DFT-r2SCAN predicts that interstitial Fe next to interstitial H in diamond cubic Si in Fd-3m (charge +1, Cs symmetry, local vibrational mode: the 2nd highest of 2, mainly a stretch of Si-H) has a harm. freq. of 1253 1/cm, a harmonic mode frequency ω (64-site supercell, Brillouin zone sampled at one point) of 1300 1/cm and a harmonic vibrational frequency of the deuterated defect (H → D) of 896 1/cm.